Simulation summary

Q: What does GGA-PBE give for the (110) facet of rock salt LiI (8.5 Å thick layer)?
A: The mean distance to the nearest neighbour is 2.753 Å, the distance between the film's outermost nuclei is 6.784 Å and the shortest distance between two atoms is 2.725 Å.

Task: estimate the r²SCAN+D4 result for V_Bi^0 (site 3 of 3) in a sheet of Bi3SbS6 (supercell of 30 atoms) (remark: doubtful).
Answer: net spin moment of the cell 1 μB and largest spin moment on one atom 0.143 μB

Q: What does GGA-PBE give for the (110) surface of WMo (P4/mmm) (9.0 Å film) (remark: doubtful)?
A: The density of states within about 0.2 eV of the Fermi level is 0.883 states/eV per atom.

Task: estimate the GGA-PBE result for KFeSe2 (C2/c) (remark: not the ground state).
Answer: volume 28 Å³/atom